At the rev-vdW-DF2//r2SCAN+rVV10 level, the reaction O-AlEt2* + H → O-AlEt(CH2CH2)* + H2 (hydrogen abstraction by a radical; following O-H* + AlEt3 → O-AlEt2* + C2H6; the grafted Al is bonded to one O and one OH of the surface) on α-cristobalite SiO2(101) surface with 4.9 single silanol groups/nm² (computational cell spanning 1.63 nm^2) (remark: not checked against measurements; no other adsorption site was searched) shows an adsorption energy before reaction (negative if bound) of -0.03 eV.